First-principles data

r2SCAN+rVV10 gives a S_Sb center (site 4 of 4) in Al5As4Ga3Sb4 in R3m, no. 160 (1 out of 12) (remark: doubtful: it includes the strain energy of another functional's geometry) a ΔE_sub of -0.71 eV.
r2SCAN+D3(BJ) predicts that Bi substituting for Se (4-fold site) in NaSe2 in I-42d (1 in 32) has a ΔE_sub of 1.10 eV.
PBEsol predicts that a P_S center (4-fold site) in trivanadium tetrasulfide in P63/m, no. 176 (1 out of 16) has a ΔE_sub of 1.10 eV.
rev-vdW-DF2 predicts that Ga substituting for Al in TiRhCuAl in F-43m (1 in 8) (remark: doubtful: it includes the strain energy of another functional's geometry) has a ΔE_sub of 0.43 eV.
LDA gives a P_S center (next to 3 Sn) in HfS2Se2Sn in C2/m, no. 12 (1 out of 8) (remark: doubtful: it includes the strain energy of another functional's geometry) a ΔE_sub of 2.07 eV.
PBEsol gives an Os_Ru center in CaO4Ru in I41/amd, no. 141 (1 out of 8) (remark: doubtful: two programs disagree under PBEsol) a ΔE_sub of -0.23 eV.
PBEsol gives a C_N center (site 3 of 3) in B3N2P in C222, no. 21 (1 out of 8) (remark: doubtful: the cell isn't fully relaxed) a ΔE_sub of 2.30 eV.
r2SCAN+D3(BJ) gives a Si_In center in InMg2Rh4Ti in P4/mmm, no. 123 (1 out of 4) a ΔE_sub of -0.91 eV.
PBEsol gives a Se_Cl center in Bi2ClEuO4 in P4/mmm, no. 123 (1 out of 4) a ΔE_sub of 2.29 eV.
r2SCAN gives a Sb_Ni center in rutile-type nickel(II) fluoride (1 out of 8) (remark: doubtful) a ΔE_sub of 3.03 eV.
HSE06 gives Ti substituting for V in tetragonal zircon BiVO4 in I41/amd (1 in 6) (remark: doubtful: it includes the strain energy of another functional's geometry) a ΔE_sub of 1.26 eV.
PET-OMat-S (machine-learned potential) predicts that an Al_Fe center (next to 8 Fe) in D03 triiron silicide (1 out of 24) has a ΔE_sub of -0.50 eV.